reaction SiH3N(CH3)2* → N(CH3)2* + SiH3* on Si-terminated PtSi(011) (axes b < a < c) precovered with 3.8 CH3 per nm², supercell area of 1.58 nm²
functional: harmonic transition-state theory on RPBE//rev-vdW-DF2
remark: may be too fast, as any rise to the separated fragments isn't counted; the reactant is unbound in this method, so this means little
log10(k1/s⁻¹), forward step, T = 200 °C: 7.8
log10(k1/s⁻¹), forward step, T = 300 °C: 8.6
log10(k1/s⁻¹), forward step, T = 400 °C: 9.1

elementary step CH3OH* → CH3* + OH* on the Ru(0001) surface precovered by acetylacetonate (2.5 per nm²), 1.59 nm² cell, acac: acetylacetonate
functional: harmonic transition-state theory on RPBE//rev-vdW-DF2
remark: the barrier may be too high, as the path starts above the reactants' lowest state; the barrier may be too low, as DFT didn't follow the whole path; the reactant is unbound in this method, so this means little
log10(k1/s⁻¹), forward step, T = 200 °C: 3.9
log10(k1/s⁻¹), forward step, T = 300 °C: 5.7
log10(k1/s⁻¹), forward step, T = 400 °C: 7.0

reaction AlH(Me-amd)* → Al(Me-amd)* + H* on Al/Ru-terminated RuAl(110), Me-amd: N,N'-dimethylacetamidinate
functional: harmonic transition-state theory on r²SCAN+rVV10//rev-vdW-DF2
remark: the same calculation in rev-vdW-DF2 missed its lab check on barriers; the slab's lower magnetic state isn't used
log10(k1/s⁻¹), forward step, T = 200 °C: 11.6
log10(k1/s⁻¹), forward step, T = 300 °C: 11.9
log10(k1/s⁻¹), forward step, T = 400 °C: 12.2

the reaction PtF6* → PtF5* + F* on Pt(111)
functional: harmonic transition-state theory on optB88-vdW//rev-vdW-DF2
remark: the same calculation in rev-vdW-DF2 missed its lab check on barriers
log10(k1/s⁻¹), forward step, T = 200 °C: 4.1
log10(k1/s⁻¹), forward step, T = 300 °C: 5.7
log10(k1/s⁻¹), forward step, T = 400 °C: 6.9
base-10 logarithm of the per-site reverse rate constant in s⁻¹ at 300 °C and unit coverages: 2.6
log10 of the reactive sticking probability at 300 °C: 0.0

the reaction MoO2I2* → MoO2I* + I* on Mo(110) precovered with 10.7 NH per nm², 1.12 nm² cell
functional: harmonic transition-state theory on optB88-vdW//rev-vdW-DF2
remark: the same calculation in rev-vdW-DF2 missed its lab check on clean surfaces' barriers; the layer rearranges into a higher form than its reference, and a lower one may exist; may be too fast, as any rise to the separated fragments isn't counted
log10(k1/s⁻¹), forward step, T = 200 °C: 2.4
log10(k1/s⁻¹), forward step, T = 300 °C: 4.2
log10(k1/s⁻¹), forward step, T = 400 °C: 5.5
log10 of the probability of reaction per impinging gas molecule at 300 °C, provided the layer does not block it: 0.0

reaction SiH2Cl2* → SiHCl2* + H* on Si-terminated CoSi2(111) precovered with 2.7 Me-amd per nm², 1.49 nm² cell, Me-amd: N,N'-dimethylacetamidinate
functional: harmonic transition-state theory on optB88-vdW//rev-vdW-DF2
remark: the same calculation in rev-vdW-DF2 missed its lab check on clean surfaces' barriers; the layer has a lower arrangement that the search missed
log10(k1/s⁻¹), forward step, T = 200 °C: 10.7
log10(k1/s⁻¹), forward step, T = 300 °C: 11.0
log10(k1/s⁻¹), forward step, T = 400 °C: 11.1

the reaction NiCp(NO)* → Ni(Cp)* + NO* on Al/Ni-terminated NiAl(110) precovered with 6.4 CH3 per nm², 0.94 nm² cell
functional: harmonic transition-state theory on optB88-vdW//rev-vdW-DF2
remark: the same calculation in rev-vdW-DF2 missed its lab check on clean surfaces' barriers; the saddle has no imaginary mode on a rigid slab; may be too fast, as any rise to the separated fragments isn't counted
log10(k1/s⁻¹), forward step, T = 200 °C: 4.7
log10(k1/s⁻¹), forward step, T = 300 °C: 6.1
log10(k1/s⁻¹), forward step, T = 400 °C: 7.1
log10 of the probability of reaction per impinging gas molecule at 300 °C, provided the layer does not block it: 0.0

SiH3CH3* → CH3* + SiH3* on Cl-precovered, Si-terminated Mo3Si(110) (8.9 Cl/nm²), supercell area of 1.35 nm²
functional: harmonic transition-state theory on rev-vdW-DF2
remark: this method missed its lab check on clean surfaces' barriers; the layer rearranges into a higher form than its reference, and a lower one may exist
log10(k1/s⁻¹), forward step, T = 200 °C: -21.0
log10(k1/s⁻¹), forward step, T = 300 °C: -15.8
log10(k1/s⁻¹), forward step, T = 400 °C: -12.1
base-10 logarithm of the per-site reverse rate constant in s⁻¹ at 300 °C and unit coverages: 0.8
log10 of the probability of reaction per impinging gas molecule at 300 °C, provided the layer does not block it: -28.9